Crystal & Symmetry & Theory & Result \\
\hline
GdTc4Ge2 & Cmmm & r²SCAN & gadolinium 5d density of states at the Fermi energy per eV per gadolinium atom 0.38; gadolinium 4f density of states at the Fermi energy per eV per gadolinium atom 0.042; technetium 4d density of states at the Fermi energy per eV per technetium atom 0.79; germanium 4s density of states at the Fermi energy per eV per germanium atom 0.023; germanium 4p density of states at the Fermi energy per eV per germanium atom 0.29 \\
triclinic Ni$_{16}$GeP$_{5}$ & No. 2 & r²SCAN & nickel 3d density of states at the Fermi energy per eV per nickel atom 0.48; germanium 4s density of states at the Fermi energy per eV per germanium atom 0.030; germanium 4p density of states at the Fermi energy per eV per germanium atom 0.33; phosphorus 3p density of states at the Fermi energy per eV per phosphorus atom 0.24 \\
orthorhombic TaCoRuIr & No. 47 & r²SCAN & tantalum 5d density of states at the Fermi energy per eV per tantalum atom 0.23; cobalt 3d density of states at the Fermi energy per eV per cobalt atom 0.71; ruthenium 4d density of states at the Fermi energy per eV per ruthenium atom 0.86; iridium 5d density of states at the Fermi energy per eV per iridium atom 0.48 \\
L12 MnPt$_{3}$ & - & r²SCAN & manganese 3d density of states at the Fermi energy per eV per manganese atom 0.20; platinum 5d density of states at the Fermi energy per eV per platinum atom 0.78 \\
orthorhombic CuS$_{2}$F & No. 20 & r2SCAN+rVV10 & copper 3d density of states at the Fermi energy per eV per copper atom 0.14; sulfur 3p density of states at the Fermi energy per eV per sulfur atom 0.15; fluorine 2p density of states at the Fermi energy per eV per fluorine atom 0.018 \\
BaYAg2 & P4/mmm & r²SCAN & barium 5d density of states at the Fermi energy per eV per barium atom 1.23; yttrium 4d density of states at the Fermi energy per eV per yttrium atom 1.26; silver 4d density of states at the Fermi energy per eV per silver atom 0.058 \\
monoclinic Ca$_{3}$Au$_{2}$In$_{4}$ & No. 12 & r²SCAN & calcium 3d density of states at the Fermi energy per eV per calcium atom 0.34; gold 5d density of states at the Fermi energy per eV per gold atom 0.070; indium 5s density of states at the Fermi energy per eV per indium atom 0.029; indium 5p density of states at the Fermi energy per eV per indium atom 0.52 \\
orthorhombic TiCuIn & No. 63 & r²SCAN & titanium 3d density of states at the Fermi energy per eV per titanium atom 1.01; copper 3d density of states at the Fermi energy per eV per copper atom 0.080; indium 5s density of states at the Fermi energy per eV per indium atom 0.017; indium 5p density of states at the Fermi energy per eV per indium atom 0.18 \\
Y5ScSe6 & C2/m & r²SCAN & yttrium 4d density of states at the Fermi energy per eV per yttrium atom 0.80; scandium 3d density of states at the Fermi energy per eV per scandium atom 1.28; selenium 4p density of states at the Fermi energy per eV per selenium atom 0.077 \\
orthorhombic NbW$_{2}$Mo$_{3}$ & No. 74 & r²SCAN & niobium 4d density of states at the Fermi energy per eV per niobium atom 0.36; tungsten 5d density of states at the Fermi energy per eV per tungsten atom 0.33; molybdenum 4d density of states at the Fermi energy per eV per molybdenum atom 0.38 \\
orthorhombic Ca$_{2}$Mg$_{2}$Cu & No. 72 & r²SCAN & calcium 3d density of states at the Fermi energy per eV per calcium atom 0.75; copper 3d density of states at the Fermi energy per eV per copper atom 0.079 \\
Sc2MgPd5 & Pbam & r²SCAN & scandium 3d density of states at the Fermi energy per eV per scandium atom 0.21; palladium 4d density of states at the Fermi energy per eV per palladium atom 0.069 \\
cubic Nd$_{3}$Ni$_{6}$Si$_{2}$ & No. 229 & r²SCAN & neodymium 5d density of states at the Fermi energy per eV per neodymium atom 0.25; nickel 3d density of states at the Fermi energy per eV per nickel atom 0.41; silicon 3p density of states at the Fermi energy per eV per silicon atom 0.34 \\
tetragonal LaSc$_{2}$Zr & No. 123 & r²SCAN & lanthanum 5d density of states at the Fermi energy per eV per lanthanum atom 1.45; lanthanum 4f density of states at the Fermi energy per eV per lanthanum atom 0.17; scandium 3d density of states at the Fermi energy per eV per scandium atom 1.08; zirconium 4d density of states at the Fermi energy per eV per zirconium atom 1.36 \\
tetragonal ordered Y$_{2}$Mg$_{0.5}$Zn$_{2.5}$ & No. 123 & r²SCAN & yttrium 4d density of states at the Fermi energy per eV per yttrium atom 1.30; zinc 3d density of states at the Fermi energy per eV per zinc atom 0.018 \\
LaAlSi & I41md & r²SCAN & lanthanum 5d density of states at the Fermi energy per eV per lanthanum atom 0.17; lanthanum 4f density of states at the Fermi energy per eV per lanthanum atom 0.028; aluminum 3p density of states at the Fermi energy per eV per aluminum atom 0.060; silicon 3p density of states at the Fermi energy per eV per silicon atom 0.046 \\
tetragonal Nb$_{2}$MoRu$_{5}$B$_{2}$ & No. 127 & r²SCAN & niobium 4d density of states at the Fermi energy per eV per niobium atom 0.39; molybdenum 4d density of states at the Fermi energy per eV per molybdenum atom 0.73; ruthenium 4d density of states at the Fermi energy per eV per ruthenium atom 0.22; boron 2p density of states at the Fermi energy per eV per boron atom 0.030 \\
tetragonal V$_{4}$Mo$_{3}$Fe & No. 123 & r²SCAN & vanadium 3d density of states at the Fermi energy per eV per vanadium atom 0.54; molybdenum 4d density of states at the Fermi energy per eV per molybdenum atom 0.42; iron 3d density of states at the Fermi energy per eV per iron atom 0.36 \\
hexagonal SrRh$_{6}$Bi$_{4}$ & No. 187 & r²SCAN & strontium 4d density of states at the Fermi energy per eV per strontium atom 0.23; rhodium 4d density of states at the Fermi energy per eV per rhodium atom 0.65; bismuth 6s density of states at the Fermi energy per eV per bismuth atom 0.021; bismuth 6p density of states at the Fermi energy per eV per bismuth atom 0.29 \\
orthorhombic Ba$_{6}$Au$_{2}$Zn & No. 69 & r2SCAN+rVV10 & barium 5d density of states at the Fermi energy per eV per barium atom 1.01; gold 5d density of states at the Fermi energy per eV per gold atom 0.067; zinc 3d density of states at the Fermi energy per eV per zinc atom 0.008 \\
triclinic Cu$_{6}$CoF$_{12}$ & No. 2 & r2SCAN+U & copper 3d density of states at the Fermi energy per eV per copper atom 0.96; cobalt 3d density of states at the Fermi energy per eV per cobalt atom 0.015; fluorine 2p density of states at the Fermi energy per eV per fluorine atom 0.078 \\
rhombohedral La$_{2}$Ni$_{15}$Cu$_{2}$ & No. 166 & r²SCAN & lanthanum 5d density of states at the Fermi energy per eV per lanthanum atom 0.25; lanthanum 4f density of states at the Fermi energy per eV per lanthanum atom 0.043; nickel 3d density of states at the Fermi energy per eV per nickel atom 1.08; copper 3d density of states at the Fermi energy per eV per copper atom 0.18 \\
tetragonal Ti$_{2}$IrIn & No. 123 & r²SCAN & titanium 3d density of states at the Fermi energy per eV per titanium atom 1.26; iridium 5d density of states at the Fermi energy per eV per iridium atom 0.19; indium 5s density of states at the Fermi energy per eV per indium atom 0.027; indium 5p density of states at the Fermi energy per eV per indium atom 0.17 \\
cubic ScCu$_{4}$Al & No. 216 & r²SCAN & scandium 3d density of states at the Fermi energy per eV per scandium atom 0.22; copper 3d density of states at the Fermi energy per eV per copper atom 0.033; aluminum 3p density of states at the Fermi energy per eV per aluminum atom 0.22 \\
monoclinic Ni$_{2}$Pt & No. 12 & r²SCAN & nickel 3d density of states at the Fermi energy per eV per nickel atom 1.14; platinum 5d density of states at the Fermi energy per eV per platinum atom 0.52 \\
tetragonal BaScSi & No. 129 & r²SCAN & barium 5d density of states at the Fermi energy per eV per barium atom 0.53; scandium 3d density of states at the Fermi energy per eV per scandium atom 0.57; silicon 3p density of states at the Fermi energy per eV per silicon atom 0.058 \\
tetragonal LaPdAgSn$_{2}$ & No. 129 & r²SCAN & lanthanum 5d density of states at the Fermi energy per eV per lanthanum atom 0.52; lanthanum 4f density of states at the Fermi energy per eV per lanthanum atom 0.11; palladium 4d density of states at the Fermi energy per eV per palladium atom 0.19; silver 4d density of states at the Fermi energy per eV per silver atom 0.057; tin 5s density of states at the Fermi energy per eV per tin atom 0.047; tin 5p density of states at the Fermi energy per eV per tin atom 0.36 \\
orthorhombic Ag$_{6}$InBi & No. 25 & r²SCAN & silver 4d density of states at the Fermi energy per eV per silver atom 0.048; indium 5s density of states at the Fermi energy per eV per indium atom 0.083; indium 5p density of states at the Fermi energy per eV per indium atom 0.57; bismuth 6s density of states at the Fermi energy per eV per bismuth atom 0.026; bismuth 6p density of states at the Fermi energy per eV per bismuth atom 0.56 \\
CoZnSn & Pnma & r²SCAN & cobalt 3d density of states at the Fermi energy per eV per cobalt atom 1.08; zinc 3d density of states at the Fermi energy per eV per zinc atom 0.014; tin 5s density of states at the Fermi energy per eV per tin atom 0.039; tin 5p density of states at the Fermi energy per eV per tin atom 0.34 \\
tetragonal Ni$_{9}$Ga$_{2}$Sb & No. 123 & r²SCAN & nickel 3d density of states at the Fermi energy per eV per nickel atom 0.56; gallium 4s density of states at the Fermi energy per eV per gallium atom 0.034; gallium 4p density of states at the Fermi energy per eV per gallium atom 0.080; antimony 5s density of states at the Fermi energy per eV per antimony atom 0.007; antimony 5p density of states at the Fermi energy per eV per antimony atom 0.093 \\
tetragonal Ru$_{2}$HfSb & No. 123 & r²SCAN & ruthenium 4d density of states at the Fermi energy per eV per ruthenium atom 0.41; hafnium 5d density of states at the Fermi energy per eV per hafnium atom 0.11; antimony 5s density of states at the Fermi energy per eV per antimony atom 0.11; antimony 5p density of states at the Fermi energy per eV per antimony atom 0.14 \\
LaMgAgIn & F-43m & r²SCAN & lanthanum 5d density of states at the Fermi energy per eV per lanthanum atom 0.70; lanthanum 4f density of states at the Fermi energy per eV per lanthanum atom 0.10; silver 4d density of states at the Fermi energy per eV per silver atom 0.039; indium 5s density of states at the Fermi energy per eV per indium atom 0.016; indium 5p density of states at the Fermi energy per eV per indium atom 0.45 \\